Calculated properties

With PBE0-D3(BJ)//ωB97X-D3(BJ), we obtain for the addition MoO2Br2(g) + N2H4(g) → MoO(NH2NH)(OH)Br2(g) (remark: not checked against measurements) a ΔHr(T = 298 K) of -51.9 kJ mol⁻¹.
With PBEsol at r2SCAN's lattice, we obtain for a substitutional B impurity at the Si site next to a substitutional C impurity at the N site in β-silicon nitride [P6_3/m] (charge +1, C1 symmetry, local vibrational mode: the highest of 3) (remark: may lie within the host's longitudinal optical band) a ν_harm of 1158 cm^-1.
Calculations on the band of the Si-H stretch of SiH bonded to two C and Si (one mode per cell) at the reacting site before the step C2H2(g) → C2H2* (at the two atoms of one dimer (bare Si and bare Si)) on otherwise H-covered 3C-SiC(001)-2×1 (1.5 nm² cell) with PBEsol yield a ν̃_harm of 2139 cm^-1.
With rev-vdW-DF2, we obtain for OH(ads) → H(ads) + O(ads) over Rh(111) at 6.0 nm⁻² CH3C precoverage (1.01 nm² cell) a breaking O-H bond distance at the TS of 1.44 Å, a magnitude of the TS imaginary frequency with the slab atoms held fixed of 1131 cm^-1, a total net Bader charge of the adsorbed species in the TS geometry of -0.62 e and a ΔZPE‡ (forward) of -0.18 eV.
With LDA, we obtain for wurtzite AlN with 25% Zn and 25% Ti on the cation sublattice (stress-free, one quasi-random Al24Zn12Ti12N48 cell) a low-frequency dielectric constant for E ⊥ c, clamped cell of 11.36 and an ε∥(0) for E ∥ c at fixed strain of 13.96.
Calculations on the reaction OH* + Si(OH)(OtBu)3 → C12H27O4Si* + H2O (Si(OH)(OtBu)3 = tris(tert-butoxy)(hydroxy)silane) on OH-terminated amorphous SiO2 (4.1 OH nm⁻²) (1.45 nm² cell) with ωB97M-V//r2SCAN+rVV10 (remark: not checked against measurements; one patch of a glass that a learned potential made; the slab has a lower form) yield a ΔE_rxn (separated reactants → adsorbed products) of -1.63 eV, a ΔEr for non-interacting reactants going to non-interacting products of -0.93 eV, an overall energy change from isolated reactants to isolated products (with annealing of the surface) of -1.02 eV and a desorption energy of the gaseous by-product of 0.70 eV.
With ωB97M-V/SMD//B3LYP-D4 with 12 explicit outer waters, we obtain for the reaction of [TaO(OH)3(H2O)2] with C6H8O7 in water to give [Ta(C6H6O7)(OH)3(H2O)] and 2 H2O (ligand, in any protonation state: citrate) (remark: not checked against measurements, and ωB97M-V/SMD's mean absolute error on binding constants is 1.8 log units) a common logarithm of the reaction equilibrium constant at 25 °C of 5.6 and a standard molar Gibbs energy of reaction at 25 °C of -31.8 kJ mol⁻¹.
With HSE06, we obtain for an O atom (bonded to 2 Ga at 1.84 to 1.88 Å and 1 In at 2.07 Å; 4.5 Å from the defect's centre; 4.3 Å into the amorphous InGaZnO4 from the interface) at an O vacancy (charge +2; 6.5 Å into the amorphous InGaZnO4 from the interface) in a stack of amorphous HfO2/amorphous InGaZnO4 heterostructure (remark: one small model of the interface) a ground-state intrinsic atomic orbital charge q_IAO of O of -0.83 e.
Calculations on Cl⁺ fragment ion production via e⁻ + VCl3(NCO) → VCl2(NCO) + Cl⁺ + 2e⁻ in the gas phase with r2SCAN-D4//ωB97X-D3(BJ) (remark: not checked against measurements) yield an Eth (thermochemical, 0 K) of 16.54 eV.
With rev-vdW-DF2, we obtain for dissociation of adsorbed CH3OH into CH2OH* and H* on Si-terminated Mo5Si3(110) (remark: this method missed its lab check) a forward barrier Ea,fwd, referenced to the adsorbed reactant of 0.95 eV and a TS energy vs. gas-phase reactant of 0.32 eV.
With optB88-vdW//rev-vdW-DF2, we obtain for the reaction NH* → H* + N* on Ni/Si-terminated NiSi(010) (axes b < a < c) (remark: not checked against measurements) a ΔE_rxn (species adsorbed separately) of 0.13 eV.
Calculations on As on B's site in h-BN [P63/mmc] with DD-RSH-CAM yield an ε(0/2-) − Ev of 6.08 eV and an Ec − ε(0/2-) of 0.65 eV.
Calculations on polar orthorhombic (Pca21) ZrO2 with Ti on 6.25% of the cation sites ((001) film at 0% biaxial strain, one quasi-random Zr30Ti2O64 cell, uniform polarization reversal through the tetragonal structure) with LDA (remark: not checked against measurements) yield a switching barrier Eb of 41.0 meV per formula unit, an energy difference between the reversed and initial states at fixed dopant positions of 2.5 meV per formula unit and a half the switched polarization along c of 56.8 μC/cm².
With r2SCAN+rVV10, we obtain for the band of the antisymmetric Si-C stretch of CH3 bonded to Si (mixed with the rock of CH3 bonded to Si; one mode per cell) at the reacting site after the step O-H* + SiMe3(NMe2) → O-SiMe3* + HNMe2 on OH-terminated monoclinic ZrO2(-111) (4.5 bridging OH nm⁻²) (1.3 nm² cell) (remark: such values missed their lab check in r2SCAN+rVV10; the product may have lower forms) a ν̃_harm of 683 cm^-1 and a harmonic vibrational frequency upon H-to-D isotopic substitution of 563 cm^-1.
With HSE06 + Boltzmann transport with a constant mean free path, we obtain for Ag3BO3 [R32] (r2SCAN structure) (remark: not checked against measurements; its Fermi surface is small, so slight doping could change this greatly; the lattice has imaginary phonons at 295 K in one or more functionals) an orbital magnetoresistance with the field perpendicular to the current (three-axis average, field × mean free path = 100 T nm) of 1.7 %, an orbital magnetoresistance with the field perpendicular to the current (three-axis average, field × mean free path = 1000 T nm) of 100 %, an orbital LMR at B × MFP = 100 T nm (mean of three axes) of 0.097 % and an orbital LMR at B × MFP = 1000 T nm (mean of three axes) of 2.9 %.
With r2SCAN, we obtain for an In atom (bonded to 6 O; 2.91 Å from the defect) at interstitial H (charge +1; as a hydroxyl; nearest metals Zn at 2.2 Å, Ga at 2.4 Å, In at 2.7 Å, Ga at 2.8 Å and In at 2.9 Å) in glassy InGaZnO4 (remark: not checked against measurements; a learned potential made the glass; without the cell's charged background, about 0.2 eV higher per unit of positive charge; with the core hole its sign may differ) an initial-state chemical shift of the In 1s binding energy from its mean in the defect-free film of -0.47 eV and a ΔEB(In 1s, initial state) with respect to the same site in the defect-free cell of 0.00 eV.
With rev-vdW-DF2, we obtain for the reaction AlH(Me-amd)* → AlH* + Me-amd* on Al/Co-terminated CoAl(110) (Me-amd: N,N'-dimethylacetamidinate) a breaking Al-N bond distance at the TS of 2.47 Å, a magnitude of the TS imaginary frequency with the slab atoms held fixed of 136 cm^-1, a total net Bader charge of the adsorbed species in the TS geometry of 0.12 e and a ΔZPE‡ (forward) of 0.00 eV.
Calculations on MoCl5 adsorbed on a full inhibitor layer of pentanenitrile (bound by BuCN → C5H8N* + ½ H2; 2.7 per nm²) on bare W(110) slab (1.48 nm² cell) with transition-state theory on r2SCAN+rVV10 (remark: not checked against measurements; with estimated vibrations) yield an Ea(molecular desorption, 400 °C) in the Arrhenius rate law of 2.02 eV, a log10 of the attempt frequency for molecular desorption in s⁻¹ at 400 °C of 18.7, a log10 of the molecular desorption rate constant in s⁻¹ at 250 °C of -0.8, a log10 of the molecular desorption rate constant in s⁻¹ at 400 °C of 3.6 and a log10 of the molecular desorption rate constant in s⁻¹ at 550 °C of 6.3.
Calculations on the dissociation of adsorbed BO into adsorbed B and O on Si-terminated CoSi2(111) with harmonic transition-state theory on rev-vdW-DF2 (remark: this method missed its lab check on barriers; only an estimate, as no saddle converged) yield a 200 °C forward rate constant, log10(k/s⁻¹) of -8.5, a 300 °C forward rate constant, log10(k/s⁻¹) of -5.1, a 400 °C forward rate constant, log10(k/s⁻¹) of -2.7 and a log10 kb (s⁻¹ per site, unit coverages) at 300 °C of 9.6.
Calculations on AlH2Br adsorbed on the (110) facet of Al3Ta with Al as the terminating layer with detailed balance with unit sticking on r2SCAN+rVV10//rev-vdW-DF2 (remark: the same calculation in rev-vdW-DF2 missed its lab check on binding energies) yield a base-10 logarithm of the desorption rate constant in s⁻¹ at 200 °C of -7.9, a base-10 logarithm of the desorption rate constant in s⁻¹ at 300 °C of -3.5 and a base-10 logarithm of the desorption rate constant in s⁻¹ at 400 °C of -0.4.
Calculations on tetrakis(dimethylamido)hafnium adsorbed on a full inhibitor layer of aniline (bound by aniline + OH* → C6H6N* + H2O; 4.5 per nm²), less one molecule per cell, on OH-terminated amorphous Al2O3 (7.2 OH nm⁻²) (1.11 nm² cell) with r2SCAN+rVV10 (remark: not checked against measurements; one patch of a glass that a learned potential made; the slab has a lower form) yield an energy of molecular adsorption, with negative values meaning bound of -0.76 eV.
With HSE06, we obtain for a V_Ga + 2H complex near the amorphous Al2O3/amorphous InGa3Zn2O8 interface (2.2 Å into the amorphous InGa3Zn2O8 from interface 1) (remark: one site in one model; a metastable level; the glass itself may hold the carrier; this method missed its lab check) an ε(0/-1) − E_VBM, a-InGa3Zn2O8 of 0.28 eV.
Calculations on the gas-phase dissociative electron attachment e⁻ + GaMeF2 → GaMeF⁻ + F with r2SCAN-D4//ωB97X-D3(BJ) (remark: not checked against measurements) yield an Eth (thermochemical, 0 K) of 3.90 eV.
Calculations on EtCp adsorbed on Mo(110) with rev-vdW-DF2 yield a total net Bader charge summed over the adsorbate atoms of -0.98 e, an adsorbate-induced work function change, one adsorbate per 1.12 nm² of -0.78 eV and a highest adsorbate normal-mode frequency (harmonic approximation) of 3044 cm^-1.
With r2SCAN+rVV10, we obtain for the ligand transfer F* + Hacac → acac* + HF, which hands acac to a top Hf atom (originally bonded to 6 F) on HfF4(100) facet (1.52 nm² cell) a r(O-Hf) at the TS, bond formed of 2.15 Å, a r(H-F) at the TS, bond formed of 1.25 Å, an interatomic H-O distance in the activated complex (bond cleaved by the reaction) of 1.13 Å, an interatomic F-Hf distance in the activated complex (bond cleaved by the reaction) of 2.13 Å and an ω_imag at the TS, lower bound on its absolute value of 560 cm^-1.
With PBEsol, we obtain for the band of the antisymmetric C-H stretch of CH3 bonded to Si (2 modes per cell) at the reacting site after the step SiH3CH3(g) → SiH2CH3* + H* (at the two atoms of one dimer (bare Si and bare Si)) on clean, 2×1-reconstructed (001) face of silicon (2.4 nm² cell) (remark: not checked against measurements; the product may have lower forms; rough, from few k-points) an infrared band strength per cell, summed over the two in-plane axes of 3.6 km/mol.
With ωB97M-V/SMD//B3LYP-D4 with no outer waters and a literature proton hydration energy, we obtain for the aqueous equilibrium C10H18N2O8²⁺ ⇌ C10H17N2O8⁺ + H⁺ (ligand, in any protonation state: ethylenediaminetetraacetate) (remark: this method missed its lab check; the method's mean absolute error on like measurements is 3.0 log units) a pKa (25 °C) of -4.9 and a standard molar Gibbs energy of reaction at 25 °C of -27.8 kJ mol⁻¹.
Calculations on an O atom (bonded to 3 In and 1 Zn; 3.94 Å from the defect) at interstitial H (charge -1; as H on metal; nearest metals In at 1.8 Å, Zn at 1.9 Å, Zn at 1.9 Å, Zn at 2.3 Å and Ga at 3.2 Å) in amorphous mixed oxide of indium, gallium and zinc in the atomic proportions 2:1:1 with HSE06 on r2SCAN geometries (remark: such values missed their lab check; a learned potential made the glass; usually not the lowest form at this charge) yield a ¹⁷O C_Q of -1.25 MHz.
With r2SCAN-D4/SMD//B3LYP-D4, we obtain for the aqueous cleavage of the Si-O bond of Si(OH)2F-OSiH3 (a cluster model of SiO2) by H3PO4 (3 further explicit waters, etchant at 1 mol/L, associative path) (remark: this method missed its lab check) a ΔG‡(25 °C, largest rise from reactants or any earlier minimum) of 61.5 kJ mol⁻¹ and a decadic logarithm of the Eyring–Polanyi rate per bond in s⁻¹ at 25 °C with etchant at 1 mol dm⁻³ of 2.0.
Calculations on the band of the bend of GeH bonded to Ge and two Si (2 modes per cell) at the reacting site after the step Si-H* + Hf(NMe2)4 → Si-Hf(NMe2)3* + HNMe2 on dimerized 2×1 (100) surface of Si0.5Ge0.5 with one hydrogen atom chemisorbed on each dimer atom (1.2 nm² cell) with rev-vdW-DF2 (remark: one random arrangement of the alloy; the product may have lower forms) yield a harmonic vibrational frequency (intensity-weighted average) of 529 cm^-1.
With PBE0-D3(BJ), we obtain for gaseous WOBr3 a magnitude of the electric dipole moment, μ of 1.37 D, an ε_HOMO of -6.38 eV, a theoretical HOMO–LUMO separation of 2.66 eV, a vibrational zero-point energy of 14.5 kJ mol⁻¹ and a molar entropy in the standard state at 298 K of 409 J/(mol K).
Calculations on the reaction NbCl5(g) + 11/2 SiHCl3(g) + H2(g) → NbSi2(s) + 7/2 SiCl4(g) + 15/2 HCl(g) with ωB97M(2) with measured sublimation enthalpies and rev-vdW-DF2's formation energy of the solid (remark: the same calculation in ωB97M-V missed its lab check) yield a reaction enthalpy at 298 K of 2.69 eV.